[transition-state theory on optB88-vdW//r2SCAN+rVV10 (no better than guessing on published processes)] clean Cu(111) versus hydroxylated monoclinic ZrO₂(1̄11) with bridging OH at 4.5 per nm², initial uptake of tetrakis(dimethylamido)zirconium after the inhibitor (dimethylamino)trimethylsilane (100 Pa; a full layer wherever it stays), precursor pressure of 10 Pa (remark: r2SCAN+rVV10 missed its lab check on sticking probabilities; first steps on ideal surfaces, not a film's selectivity; this approach missed its lab check on selectivity): log10 of the uptake rate ratio of Cu(111) to ZrO₂ at 150 °C = 45.3